1. Sn₂(SO₄)₃ (P1̄, no. 2), nitrogen at the oxygen position (N_O), 2i site, fractional coordinates 0.31, 0.77, 0.03, growth regime where this defect forms most readily: r²SCAN+rVV10 with HSE06 band edges E_form (EF at midgap) 2.48 eV
2. Hg₂CdS₃(010) slab (Cc, no. 9), outermost layer HgCdS₂, subsurface HgCdS₂, from the bulk band edges: r²SCAN+rVV10 ionisation energy 6.00 eV
3. CuZn₂AlS₄ (I4̄2m, no. 121), hydrogen interstitial (Hᵢ): hybrid DFT (HSE06) (+/-) defect level above the top of the valence band 1.70 eV, (+/-) defect level below the bottom of the conduction band 1.38 eV
4. B0.969Al0.031As (F-43m), random alloy: hybrid DFT (HSE06) calculated band-gap energy 1.81 eV